Computed values

When a (010)-oriented TaWMo surface (Amm2, #38) (thickness t = 9.0 Å) is calculated with DFT (PBEsol), the work function is 4.7 eV.

We ran DFT (LDA) on a two-dimensional structure of BiSbSe3 (R3m, #160) (2 layers thick) and found that its ionization energy is 5.4 eV.

We ran DFT (LDA) on Cl substituting for Te in BaSeTe (Cc) (25% Cl) and found that its computed gap between filled and empty levels is 0.000 eV.

We ran DFT (PBEsol) on a neutral C_i center in Ca4In2N (I41/amd, #141) (28 atoms per supercell) and found that its largest shift of a host atom is 0.787 Å.